Ti3C2N (Immm) was studied in r²SCAN, where its RMS atomic displacement (Ti, a axis, 298 K) equals 0.052 Å, its u_rms(Ti) along b at 298 K equals 0.053 Å, its root-mean-square displacement of titanium along the c axis at 298 K equals 0.051 Å, its RMS atomic displacement (C, a axis, 298 K) equals 0.056 Å, its u_rms(C) along b at 298 K equals 0.056 Å and its root-mean-square displacement of carbon along the c axis at 298 K equals 0.056 Å. ZnSiTeO6 (P-31c) was studied in r²SCAN, where its root-mean-square displacement of oxygen along the c axis at 298 K equals 0.072 Å and its rms thermal displacement of O atoms normal to the c axis at 298 K equals 0.067 Å. Within r2SCAN+rVV10, monoclinic In2PaBr6 (P21/c) is found to have an RMS atomic displacement (Br, a axis, 298 K) of 0.211 Å, a u_rms(Br) along b at 298 K of 0.214 Å and a root-mean-square displacement of bromine along the c axis at 298 K of 0.199 Å. Within r²SCAN, hexagonal Mg2ZnBN3 (P63/mmc) is found to have a root-mean-square displacement of nitrogen along the c axis at 298 K of 0.077 Å and an rms thermal displacement of N atoms normal to the c axis at 298 K of 0.085 Å. Within r²SCAN, monoclinic BaVO2(PO4) (P21/c) is found to have an RMS atomic displacement (Ba, a axis, 298 K) of 0.108 Å, a u_rms(Ba) along b at 298 K of 0.090 Å, a root-mean-square displacement of barium along the c axis at 298 K of 0.099 Å, an RMS atomic displacement (V, a axis, 298 K) of 0.086 Å, a u_rms(V) along b at 298 K of 0.074 Å and a root-mean-square displacement of vanadium along the c axis at 298 K of 0.080 Å. Within r²SCAN, monoclinic MgAl2TeO6 (C2/c) is found to have an RMS atomic displacement (Mg, a axis, 298 K) of 0.088 Å, a u_rms(Mg) along b at 298 K of 0.076 Å, a root-mean-square displacement of magnesium along the c axis at 298 K of 0.073 Å, an RMS atomic displacement (Al, a axis, 298 K) of 0.067 Å, a u_rms(Al) along b at 298 K of 0.072 Å and a root-mean-square displacement of aluminum along the c axis at 298 K of 0.063 Å. monoclinic CrRh2Te4 (C2/m) was studied in r²SCAN, where its RMS atomic displacement (Cr, a axis, 298 K) equals 0.088 Å, its u_rms(Cr) along b at 298 K equals 0.097 Å, its root-mean-square displacement of chromium along the c axis at 298 K equals 0.100 Å, its RMS atomic displacement (Rh, a axis, 298 K) equals 0.089 Å, its u_rms(Rh) along b at 298 K equals 0.079 Å and its root-mean-square displacement of rhodium along the c axis at 298 K equals 0.076 Å. trigonal RbAg2FeV2O8 (P-3) was studied in r2SCAN+U, where its root-mean-square displacement of vanadium along the c axis at 298 K equals 0.081 Å, its rms thermal displacement of V atoms normal to the c axis at 298 K equals 0.073 Å, its root-mean-square displacement of oxygen along the c axis at 298 K equals 0.112 Å and its rms thermal displacement of O atoms normal to the c axis at 298 K equals 0.106 Å.